Simulation summary

With DFT (LDA), we obtain for cubic BaZrO3 (Pm-3m) (-1.5% biaxial strain in the (001) plane) a strain energy per atom of 8.682 meV atom⁻¹ and an average in-plane normal stress (+ tensile, − compressive) of -6.384 GPa.
Calculations on Ag (C2/m) (-2.4% biaxial strain in the (001) plane) with EAM (force field) yield a strain energy per atom of 5.453 meV atom⁻¹ and an average in-plane normal stress (+ tensile, − compressive) of -2.286 GPa.
Calculations on KHg2 (Imma) ([100] axis strained uniaxially by +1.2%) with PET-MAD-S 1.6 (machine-learned potential) yield a strain energy per atom of 0.268 meV atom⁻¹ and a σ_uniaxial (tensile > 0) of 0.229 GPa.
With SevenNet-l3i5+D3(BJ) (machine-learned potential), we obtain for MgI2 (R-3m) (-1.6% biaxial strain parallel to (0001)) a strain energy per atom of 3.214 meV atom⁻¹ and an average in-plane normal stress (+ tensile, − compressive) of -0.983 GPa.
Calculations on anatase TiO2 (I41/amd) (+2% biaxial strain in the (001) plane) with PET-MAD-S 1.6+D3(BJ) (machine-learned potential) yield a strain energy per atom of 8.210 meV atom⁻¹ and an average in-plane normal stress (+ tensile, − compressive) of 5.833 GPa.
With PET-OMat-S (machine-learned potential), we obtain for a sheet of HfS2 (-1% uniaxial strain along a shortest lattice vector) a strain energy per atom of 0.888 meV atom⁻¹ and a 2D uniaxial stress σ (positive in tension) of -0.745 N/m.
Calculations on zinc-blende GaAs (+1.5% (110) biaxial strain, out-of-plane dimension fixed) with MACE-MPA-0 (machine-learned potential) yield a strain energy per atom of 4.860 meV atom⁻¹ and an average in-plane normal stress (+ tensile, − compressive) of 2.099 GPa.
With DFT-PBEsol, we obtain for InGaAl2O6 (R3) (-1.2% biaxial strain parallel to (0001)) a strain energy per atom of 4.764 meV atom⁻¹ and an average in-plane normal stress (+ tensile, − compressive) of -6.168 GPa.
With PET-OMat-S (machine-learned potential), we obtain for Si2CGe (P3m1) (-0.8% biaxial strain in the (11-20) plane) a strain energy per atom of 1.336 meV atom⁻¹ and an average in-plane normal stress (+ tensile, − compressive) of -1.768 GPa.
With PET-MAD-S 1.6 (machine-learned potential), we obtain for Zr2N2O (P21/m) (+3% biaxial strain parallel to (001)) a strain energy per atom of 28.27 meV atom⁻¹ and an average in-plane normal stress (+ tensile, − compressive) of 11.37 GPa.
With PET-OMat-S (machine-learned potential), we obtain for Mg3MnO4 (C2/m) ([001] axis strained uniaxially by +0.75%) a strain energy per atom of 0.451 meV atom⁻¹ and a σ_uniaxial (tensile > 0) of 1.860 GPa.
Calculations on KLaTi2O6 (Pmm2) (+1.8% shear, axes [001] and [010]) with DFT-PBEsol yield a strain energy per atom of 1.192 meV atom⁻¹ and a shear stress of 1.793 GPa.
With SevenNet-0 (machine-learned potential), we obtain for Sc2GaAlO6 (P-6m2) (-3.6% biaxial strain parallel to (11-20)) a strain energy per atom of 24.46 meV atom⁻¹ and an average in-plane normal stress (+ tensile, − compressive) of -9.802 GPa.
With WC, we obtain for LaH2F (P6/mmm) ([11-20] axis strained uniaxially by +1.6%) a strain energy per atom of 1.186 meV atom⁻¹ and a σ_uniaxial (tensile > 0) of 1.557 GPa.
Calculations on NbWGeSi3 (Amm2) (+3.6% biaxial strain parallel to (100)) with PET-OMat-S (machine-learned potential) yield a strain energy per atom of 50.13 meV atom⁻¹ and an average in-plane normal stress (+ tensile, − compressive) of 13.81 GPa.
Calculations on FeCoB (Fmmm) (-0.8% biaxial strain in the (100) plane) with MACE-MPA-0 (machine-learned potential) yield a strain energy per atom of 1.704 meV atom⁻¹ and an average in-plane normal stress (+ tensile, − compressive) of -3.907 GPa.
With SevenNet-0 (machine-learned potential), we obtain for B2 PdMn (+1.5% biaxial strain parallel to (110)) a strain energy per atom of 4.375 meV atom⁻¹ and an average in-plane normal stress (+ tensile, − compressive) of 2.983 GPa.
Calculations on ordered Zr0.25Hf0.75O2 (Cmmm) (+3.6% shear, axes [001] and [100]) with MACE-MPA-0 (machine-learned potential) yield a strain energy per atom of 5.485 meV atom⁻¹ and a shear stress of 3.785 GPa.
Calculations on Al8BC5 (R-3m) (+1.6% uniaxial strain along [0001], other dimensions held) with DFT-PBEsol yield a strain energy per atom of 2.750 meV atom⁻¹ and a σ_uniaxial (tensile > 0) of 4.706 GPa.
Calculations on ordered Hf0.5Ti0.5O2 (C2) (+2% biaxial strain parallel to (001)) with optB88-vdW yield a strain energy per atom of 7.041 meV atom⁻¹ and an average in-plane normal stress (+ tensile, − compressive) of 4.295 GPa.
With PET-OMat-S (machine-learned potential), we obtain for double perovskite MgLa2TiO6 (+0.75% shear, axes [010] and [100]) a strain energy per atom of 0.154 meV atom⁻¹ and a shear stress of 0.545 GPa.
With PBE+D3, we obtain for LiCuBr2 (P-4m2) (+1.5% biaxial strain in the (001) plane, other dimensions held) (remark: doubtful: it relaxed to a cell whose proportions differ from the given one's by over 8%) a strain energy per atom of 1.673 meV atom⁻¹ and an average in-plane normal stress (+ tensile, − compressive) of 0.783 GPa.
Calculations on Ru4PtCu4Al3 (Cm) (+2% (001) biaxial strain, out-of-plane dimension fixed) with MACE-MPA-0 (machine-learned potential) yield a strain energy per atom of 12.45 meV atom⁻¹ and an average in-plane normal stress (+ tensile, − compressive) of 6.929 GPa.
With DFT-PBEsol, we obtain for Sn5Ge (Cm) (+3.6% biaxial strain parallel to (010)) a strain energy per atom of 17.16 meV atom⁻¹ and an average in-plane normal stress (+ tensile, − compressive) of 2.226 GPa.